Simulation summary

Crystal  Space group  Method  Volume [Å³ per atom]
orthorhombic erbium iron cobalt boride (ErFe2Co2B)  Cmm2  PBE  12.5